Simulation summary

r²SCAN+rVV10 gives KF (Pm-3m) a net magnetization of 0.0 Bohr magnetons per atom. DFT-r2SCAN gives ScHfZr2 (P-6m2) an enthalpy of formation of 0.0 eV/atom.